{"formula": "CaFeOTe", "sg": "P2_1/m", "case": "+1% biaxial strain parallel to (001)", "xc": "DFT-r2SCAN", "magnetic moment per atom [Bohr magnetons per atom]": 0.0}
{"formula": "RbVBr3", "sg": "P63/mmc", "xc": "DFT-PBEsol", "magnetic moment per atom [Bohr magnetons per atom]": 0.6}
{"formula": "RuCo3GeSi3", "sg": "R3", "case": "-2% biaxial strain parallel to (0001)", "xc": "DFT-r2SCAN", "magnetic moment per atom [Bohr magnetons per atom]": 0.1}
{"formula": "VS", "sg": "P6_3mc", "case": "all spins aligned parallel", "xc": "DFT-HSE06", "magnetic moment per atom [Bohr magnetons per atom]": 1.5}
{"formula": "FeNbF6", "sg": "Fm-3m", "case": "spins ferromagnetic", "xc": "DFT-PBEsol", "magnetic moment per atom [Bohr magnetons per atom]": 0.4}
{"formula": "BaCrS2O8", "sg": "R-3", "xc": "DFT-r2SCAN", "magnetic moment per atom [Bohr magnetons per atom]": 0.3}
{"formula": "La5V2O12", "sg": "C2/m", "case": "FM", "xc": "mBEEF", "magnetic moment per atom [Bohr magnetons per atom]": 0.1}
{"formula": "CaCrF6", "sg": "Fm-3m", "xc": "DFT-r2SCAN", "magnetic moment per atom [Bohr magnetons per atom]": 0.2}
{"formula": "MnFeSe2", "sg": "P-4m2", "case": "+3% uniaxial deformation along [001], cell otherwise fixed", "xc": "HSE06+D3(BJ)", "magnetic moment per atom [Bohr magnetons per atom]": 1.7}
{"formula": "CrGeO4", "sg": "P-42_1m", "xc": "DFT-r2SCAN", "magnetic moment per atom [Bohr magnetons per atom]": 0.3}
{"formula": "Cs2UI6", "sg": "Fm-3m", "xc": "DFT-PBEsol", "magnetic moment per atom [Bohr magnetons per atom]": 0.2}
{"formula": "CoCu", "sg": "P3m1", "case": "under an applied pressure of 2 GPa", "xc": "LAK", "magnetic moment per atom [Bohr magnetons per atom]": 0.9}
{"formula": "Fe5PtNi2", "sg": "I4/mmm", "xc": "HSEsol", "magnetic moment per atom [Bohr magnetons per atom]": 2.2}
{"formula": "HfFeRhIn", "sg": "F-43m", "case": "on the lattice of HfFeRhAl", "xc": "r2SCAN-L", "magnetic moment per atom [Bohr magnetons per atom]": 0.0}
{"formula": "cubic BaVO3", "xc": "DFT-PBEsol", "magnetic moment per atom [Bohr magnetons per atom]": 0.1}
{"formula": "BaFePtP2", "sg": "F222", "xc": "rev-vdW-DF2", "magnetic moment per atom [Bohr magnetons per atom]": 0.0}